amorphous Ti₃₇Al₂₇C₃₆ with one added B atom, relaxed from the largest voids, mean over sites; r2SCAN (remark: a learned potential made the glass); μ(B) at the saddle point, lowest-barrier hop: 0.0 Bohr magnetons; dNN(B) at the saddle point of the lowest-barrier hop: 1.82 Å